Calculated properties

r2SCAN run on elpasolite Rb2NaYF6 in Fm-3m, (100) surface, ending in half a plane of Rb2F2 over NaYF4 finished: change in distance of the outermost F atoms from the slab midplane on relaxation = 0.09 Å, change in distance of the outermost Rb atoms from the slab midplane on relaxation = -0.25 Å
r2SCAN with HSE06 band edges run on UO2Cl2 (uranyl chloride) in No. 62, S on the Cl site finished: zero-phonon line for hole capture in charge state -1 = 2.11 eV, Franck–Condon relaxation energy on hole trapping by the -1 charge state = 0.64 eV, average vibrational quantum for hole capture by a center of charge -1 = 45 meV, lower-bound estimate of the Huang–Rhys parameter S for hole trapping in charge state -1 = 14.4, classical NMP hole-capture barrier (initial charge state -1) = 0.84 eV, emission peak energy for radiative hole capture in charge state -1 = 1.47 eV
HSE06 run on WBaTeO5F2 in No. 14, vacancy on the F sublattice, site multiplicity 4, Wyckoff letter e, coordinates 0.42 0.03 0.6 (remark: further charges may be stable) finished: (+/0) defect level above the top of the valence band = 3.82 eV, (+/0) defect level below the bottom of the conduction band = 0.72 eV
r2SCAN with HSE06 band edges run on Al2GeSe in I-42d, Ge on Se's site, in the growth that favours it most (remark: further charges may be stable) finished: formation energy in the +2 charge state with the Fermi level at the valence band maximum = 1.47 eV, formation energy in the 0 charge state with the Fermi level at the valence band maximum = 1.31 eV, formation energy in the -1 charge state with the Fermi level at the valence band maximum = 2.00 eV, formation energy in the -2 charge state with the Fermi level at the valence band maximum = 3.08 eV
DD-RSH-CAM run on ordered Mg0.5Cd0.5Te in No. 31, In on the Cd site finished: (+/0) defect level above the top of the valence band = 2.26 eV, (+/0) defect level below the bottom of the conduction band = 0.64 eV, (0/−) defect level above the top of the valence band = 2.27 eV, (0/−) defect level below the bottom of the conduction band = 0.64 eV
HSE06 run on Cu0.125Ni0.875O in No. 225, configurationally random alloy finished: computed electronic band gap = 2.57 eV
r2SCAN run on SnRhS (010) in No. 14, top layer SnS, then Rh finished: change in distance of the outermost S atoms from the slab midplane on relaxation = -0.07 Å, change in distance of the outermost Sn atoms from the slab midplane on relaxation = 0.07 Å
PBE0 run on quartz (silicon dioxide) in No. 154, C on the O site paired with Ga on the Si site (remark: C_O–Ga_Si can rearrange into a lower defect) finished: (0/−) defect level above the top of the valence band = 4.59 eV, (−/2−) defect level above the top of the valence band = 6.35 eV
r2SCAN with HSE06 band edges run on PtAgO2 in No. 10, Cl on the O site, Wyckoff 2n (0.41, 0.5, 0.77), μi set by the host's decomposition phases finished: defect formation energy E^f for a mid-gap Fermi level = 2.10 eV
r2SCAN with HSE06 band edges run on Ba(ClO3)2·H2O in No. 15, F on the O site, site multiplicity 4, Wyckoff letter e, coordinates 0 0.8 0.25 (remark: further charges may be stable) finished: zero-phonon line for hole capture in charge state -1 = 3.68 eV, Franck–Condon relaxation energy on hole trapping by the -1 charge state = 1.46 eV, average vibrational quantum for hole capture by a center of charge -1 = 67 meV, classical NMP hole-capture barrier (initial charge state -1) = 0.85 eV, emission peak energy for radiative hole capture in charge state -1 = 2.22 eV, emission bandwidth at 300 K for hole capture by a center of charge -1 = 0.79 eV
HSE06 run on Cu2ZnGeS1.5Se2.5 in No. 121, configurationally random alloy finished: energy gap to the conduction band edge at the zone-boundary point k = (0.5, 0.5, 0) = 1.33 eV
r2SCAN+rVV10 with HSE06 band edges run on beta-GeSe2 in P21/c, Ge on Se's site, site 4e at 0.17 0.02 0.19, in the growth that favours it most finished: defect formation energy E^f for a mid-gap Fermi level = 1.37 eV